| Formula | System | Method | Remark | Mean length of the stretching bonds [Å] |
|---|---|---|---|---|
| otherwise hydrogen-saturated 2×1 silicon (001) surface | band of the Ge-Si stretch of SiH3 bonded to Ge (mixed with the motion of the slab's own bonds; one mode per cell) at the reacting site after the step Si2H6(g) → SiH3* + SiH3* (at the two atoms of one dimer (bare Si and bare Ge)), 2.4 nm² cell | rev-vdW-DF2 | the product may have lower forms | 2.387 |
| β-Si3N4(0001) with surface densities of 6.0 nm⁻² for NH2 and 6.0 nm⁻² for NH | band of the free N-H stretch of hydrogen-bonded NH2 bonded to Hf and Si (one mode per cell) at the reacting site after the step N-H* + Hf(OMe)4 → N-Hf(OMe)3* + MeOH, 1.5 nm² cell | GGA-PBEsol | the product may have lower forms | 1.027 |